First-principles data

formula & symmetry & case & functional & largest eigenvalue of the on-site force-constant matrix (all other atoms held fixed) [eV/Å²] & self-force constant along the middle principal axis with the rest of the lattice frozen [eV/Å²] & smallest eigenvalue of the on-site force-constant matrix with all other atoms held fixed [eV/Å²] \\
\hline
4H-SiC & P6_3mc, hexagonal & Mg_Si-Ga_Si, 4H polytype, charge 0, Cs symmetry, atom: the defect's Mg, with 4 C as neighbours & r²SCAN & 12.1 & 10.6 & 7.54 \\